Simulation summary

1. CdTe/InSb interface (substrate: InSb(110)): HSE06 + SOC (remark: this method failed a lab check: barrier for electrons) electron barrier from the first layer into the second -0.481 eV
2. lithium niobate-structured LiTaO3 (10−10)–TiN (001) interface: r²SCAN+rVV10 spacing 1.80 Å
3. KTaO3/CaHf0.5Sn0.5O3 on CaHf0.5Sn0.5O3(001): a dielectric-dependent hybrid + SOC hole barrier from the first layer into the second 0.495 eV, calculated first layer's gap 3.789 eV, calculated second layer's gap 6.857 eV
4. ZnGeP2 (110) (I-42d) on CuAlSe2 (110) (I-42d): DFT-HSE06 (remark: not checked against measurements) valence offset (film less substrate) 0.22 eV, conduction offset (film less substrate) -0.22 eV
5. Hf-terminated orthorhombic perovskite-structured SrHfO3 (010)–AgMg (110) interface: r²SCAN+rVV10 (remark: this method failed a lab check: a work of adhesion's change between two substrates) work of separation 1.27 J/m², work of adhesion (at most twice the metal's surface energy) 1.27 J/m², contact angle 81 degrees
6. TiTe2 (0001) (P-3m1)/NbN (10-11) (P-6m2): r²SCAN+rVV10 work of separation 1.80 J/m², shortest distance across 2.83 Å, contact potential 1.41 eV
7. RuO2 (101) (P42/mnm)/Bi2O2Se (112) (I4/mmm): r²SCAN+rVV10 with HSE06 band edges (remark: this method failed a lab check: a barrier's change between two metals on one substrate) hole barrier 0.73 eV
8. Lu3Si5–Si (111) interface, with B segregation: DFT-r2SCAN interface energy 0.45 J/m²
9. Ru(0001) on IrO2(110) (rutile structure): r²SCAN+rVV10 (remark: this method failed its lab check) work of separation 2.95 J/m², work of adhesion (at most twice the metal's surface energy) 2.95 J/m², contact angle 95 degrees
10. PtSe2 (0001) (P-3m1)/PrMg2 (111) (Fd-3m): r²SCAN+rVV10 work of separation 1.98 J/m², shortest distance across 2.52 Å, contact potential 1.76 eV
11. RhTe–ZnSe (001) interface: r²SCAN with HSE06 band edges (remark: this method failed its lab check) electron barrier 1.79 eV, hole barrier 0.50 eV
12. TaGe2–AlGaN2 (10-10) interface: r²SCAN with HSE06 band edges (remark: this method failed its lab check) electron barrier 1.63 eV, hole barrier 2.56 eV
13. MgO (100) (Fm-3m)/TiC (100) (Fm-3m): r²SCAN+rVV10 (remark: an idealized interface; this method failed its lab check) inverse interface capacitance with relaxed ions 0.2 m²/F, added equivalent oxide thickness with relaxed ions 0.1 Å
14. Rb2SnCl6 (111) (Fm-3m)/PbS (111) (Fm-3m): r²SCAN+rVV10 work of separation 0.17 J/m², shortest distance across 3.48 Å, interface dipole 0.12 eV
15. ZnSnAs2 (100) (I-42d)/CuBr (100) (F-43m), coincidence cell 2: r²SCAN+rVV10 work of separation 0.82 J/m², shortest distance across 2.28 Å, interface dipole -0.31 eV
16. anti-anatase-structured Mo2N (001)–Pb (001) interface: r²SCAN+rVV10 work of separation 1.77 J/m², work of adhesion (at most twice the metal's surface energy) 0.93 J/m², contact angle 0 degrees, spacing 2.37 Å
17. crystalline Ti3MoC4 on top of a-ZrO2, with 4.5 O/nm² at the interface: r²SCAN with HSE06 band edges (remark: a learned potential made the glass; doubtful) hole barrier 4.153 eV
18. Sr2Si (001) (Pnma) on Bi2TeO6 (010) (Cmce): r²SCAN+rVV10 with HSE06 band edges valence offset (film less substrate) 2.13 eV, conduction offset (film less substrate) -0.04 eV
19. Ti(0001) on BaO-ended BaZrO3(001) (cubic perovskite structure): r²SCAN+rVV10 spacing 2.47 Å
20. Cmc21 Si2N2O(110) on Fm-3m HfO2(110): r²SCAN+rVV10 with HSE06 band edges valence offset (film less substrate) 1.10 eV, conduction offset (film less substrate) 2.32 eV
21. CuInTe2 (110) (I-42d)/SiO2 (01-11) (P3221): r²SCAN+rVV10 work of separation 0.07 J/m², shortest distance across 1.99 Å, interface dipole -0.82 eV
22. CeO2 (110) (Fm-3m)/GaP (110) (F-43m): r²SCAN+rVV10 work of separation 1.47 J/m², shortest distance across 1.91 Å, interface dipole -2.20 eV
23. FeCo (110) (Pm-3m)/Bi2Se3 (0001) (R-3m): r²SCAN+rVV10 shortest distance across 2.39 Å, interface dipole -0.27 eV
24. YAs–AlGaN2 (000-1) interface: r²SCAN with HSE06 band edges (remark: this method failed its lab check) electron barrier 1.76 eV, hole barrier 2.42 eV
25. Pd3Te2 (010) (Cmcm)/BaSnO3 (110) (Pm-3m): r²SCAN+rVV10 (remark: this method failed a lab check: work of separation) work of separation 0.97 J/m²
26. C substituting for Si at the CoSi2(110)/Si(110) interface, areal density 1.59 × 10¹⁴ cm⁻²: DFT-HSE06 (remark: another sort of site lies lower; the contact is strongly strained; a lone dopant may differ; an idealized interface; the same calculation in r2SCAN failed its lab check) energy relative to the main interface site (in place of Si, in the interior of Si) 0.21 eV, energy relative to the main interface site (in place of Si, in the third atomic layer of Si) 0.15 eV, energy relative to the main interface site (in place of Si, in the second atomic layer of Si) 0.00 eV, energy relative to the main interface site (as an interstitial, in the interface) -0.14 eV, energy relative to the main interface site (in place of Si, in the interior of CoSi2) 2.23 eV
27. R-3c Al2O3(0001) on P63/mmc Ru(0001): r²SCAN+rVV10 (remark: an idealized interface; this method failed its lab check) inverse interface capacitance with frozen ions -1.0 m²/F, added equivalent oxide thickness with frozen ions -0.3 Å
28. crystalline TaTiN2 on top of a-HfSiO4, with 7 O/nm² at the interface: DFT-r2SCAN (remark: a learned potential made the glass) work function of the parted electrode 5.421 eV
29. fluorite-structured CdF2 (110)–Pd (111) interface: r²SCAN+rVV10 (remark: this method failed a lab check: a work of adhesion's change between two substrates) work of separation 1.06 J/m², work of adhesion (at most twice the metal's surface energy) 1.06 J/m², contact angle 116 degrees
30. NbO–CdZnTe2 (001) interface: DFT-r2SCAN interface energy -0.34 J/m²
31. ZrSi (001) (Cmcm)/GeTe (11-20) (R3m): r²SCAN+rVV10 shortest distance across 2.37 Å, interface dipole -1.04 eV
32. P6/mmm ZrB2(11-20) on P42/nmc HfO2(001): r²SCAN+rVV10 shortest distance across 2.02 Å, interface dipole -0.87 eV